compound	space group	method	remark	result
Dy6SbO12	R-3	HSE06 hybrid DFT	4f moments left out	largest sphere-integrated O moment magnitude 0.17 μ_B
CaBaF4	P4/mmm	r2SCAN meta-GGA	-	shortest Ca–F distance 2.43 Å; shortest Ba–F distance 2.62 Å